Simulation summary

With HSE06 hybrid DFT, we obtain for As2GeTe4 (R-3m, No. 166) a calculated min. direct gap of 0.68 eV and a calculated band-gap energy (incl. SOC) of 0.26 eV.

Calculations on Ag2GeMgS4 (I-4, No. 82) with r2SCAN meta-GGA yield a high-frequency dielectric constant ε∞ (r2SCAN) of 5.75.

With r2SCAN meta-GGA, we obtain for the (10-1) surface of La4SSb3 (P2/c, No. 13) (remark: on (10−1), N next to La, H to La and Sb) a NH3 dissociation barrier relative to the adsorbed molecule at the r2SCAN level of 1.48 eV, a dissociative adsorption barrier of gas-phase NH3 (r2SCAN) of 0.62 eV, an adsorption energy ΔE_ads of NH3 dissociated into neighboring fragments, calculated with r2SCAN of 0.43 eV and an ETS(NH3 dissociation, r²SCAN) of 0.62 eV.

With HSE06 hybrid DFT, we obtain for I2Se2V (C2/m, No. 12) a calculated min. direct gap of 1.89 eV.

With r²SCANh, we obtain for Ge7Mg16P32Sn8Zr (I-4, No. 82) a magnetic moment of 0.00 Bohr magnetons per atom.

Calculations on Mn3Rb2S4 (Ibam, No. 72) with r²SCAN+rVV10 yield an elongation of the equilibrium morphology of 1.03, an equilibrium morphology flatness of 1.475, a percentage area of the main crystallographic form in the equilibrium habit of 57 %, an average surface energy γ_avg of the Wulff particle of 0.56 J m-2, an energy of formation of a 5 nm nanocrystal of -1.204 eV/atom and a degree of sphericity of the equilibrium crystal habit of 0.91.

With r2SCAN meta-GGA, we obtain for Ga6O14Ra5 (Cmc2_1, No. 36) a high-frequency dielectric constant ε∞ (r2SCAN) of 3.49.

With r2SCAN meta-GGA, we obtain for Ho3Ni2Sn3 (Cmcm, No. 63) (remark: 4f moments left out) a magnetic moment of 0.00 Bohr magnetons per atom.